First-principles data

| Compound | Space group | System | Functional | Calculated band gap E_g [eV] |
|---|---|---|---|---|
| Hf3P2SeS2 | Amm2 | - | DFT (PBE) | 0.00 |
| Ni₂Fe₃ (0001) | R3̄m | 12.1 Å thick layer | vdW-DF2 | 0.00 |
| Zn₄Cd₆S₆TeSe₃ | P1 | - | DFT (PBE) | 1.24 |
| Mg2ZnO3 | Immm | (001) surface, 9.1 Å film | HSE06 hybrid DFT | 2.78 |